In-Ga-Zn oxide (amorphous, 3:2:1 metal atomic ratio), In atom (bonded to 5 O and 2 H; to 6 O without the defect; 1.96 Å from the defect) at an O vacancy holding two H (charge 0; as two H on metals; the missing O was bonded to 2 In and 1 Ga; nearest metals Ga at 2.0 Å, In at 2.0 Å, In at 2.2 Å, Ga at 3.2 Å and Ga at 3.4 Å) by r²SCAN (remark: not checked against measurements; a learned potential made the glass; with the core hole its sign may differ) -> ΔEB(In 1s, initial state) with respect to the pristine-film In average 0.14 eV, initial-state In 1s core-level shift (CLS) from the same atom's binding energy in the pristine structure 0.41 eV
In-Ga-Zn oxide (amorphous, 10:1:1 metal atomic ratio), In atom (bonded to 6 O; 3.49 Å from the defect) at an O vacancy holding two H (charge +2; as one H on metal and a hydroxyl; the missing O was bonded to 2 Ga and 1 Zn; nearest metals Ga at 1.8 Å, Zn at 1.9 Å, Ga at 2.8 Å, Ga at 3.2 Å and In at 3.5 Å) by r²SCAN (remark: not checked against measurements; a learned potential made the glass; without the cell's charged background, about 0.2 eV higher per unit of positive charge; with the core hole its sign may differ) -> ΔEB(In 1s, initial state) with respect to the pristine-film In average 0.07 eV, initial-state In 1s core-level shift (CLS) from the same atom's binding energy in the pristine structure -0.05 eV
a-In-Ga-O (cation ratio In:Ga = 2:1), In atom (bonded to 4 O and 1 H; to 5 O without the defect; 1.95 Å from the defect) at an O vacancy holding two H (charge 0; as two H on metals; the missing O was bonded to 2 In and 2 Ga; nearest metals Ga at 2.0 Å, Ga at 2.0 Å, In at 2.6 Å, In at 2.6 Å and Ga at 3.5 Å) by r²SCAN (remark: not checked against measurements; a learned potential made the glass; with the core hole its sign may differ) -> ΔEB(In 1s, initial state) with respect to the pristine-film In average 0.40 eV, initial-state In 1s core-level shift (CLS) from the same atom's binding energy in the pristine structure -0.12 eV
a-In-Ga-O (cation ratio In:Ga = 3:1), In atom (bonded to 5 O; 3.69 Å from the defect) at an O vacancy (charge 0; the missing O was bonded to 4 In; nearest metals In at 1.5 Å, In at 2.2 Å, In at 2.2 Å, In at 2.5 Å and In at 3.7 Å) by r²SCAN (remark: not checked against measurements; a learned potential made the glass; with the core hole its sign may differ) -> ΔEB(In 1s, initial state) with respect to the pristine-film In average 0.54 eV, initial-state In 1s core-level shift (CLS) from the same atom's binding energy in the pristine structure 0.15 eV
a-In-Zn-O (cation ratio In:Zn = 5:1), In atom (bonded to 6 O; 3.64 Å from the defect) at an O vacancy holding two H (charge +2; as one H on metal and a hydroxyl; the missing O was bonded to 2 In and 1 Zn; nearest metals Zn at 1.9 Å, In at 2.3 Å, In at 2.5 Å, Zn at 2.7 Å and In at 3.4 Å) by r²SCAN (remark: not checked against measurements; a learned potential made the glass; without the cell's charged background, about 0.2 eV higher per unit of positive charge; with the core hole its sign may differ) -> ΔEB(In 1s, initial state) with respect to the pristine-film In average 0.04 eV, initial-state In 1s core-level shift (CLS) from the same atom's binding energy in the pristine structure 0.15 eV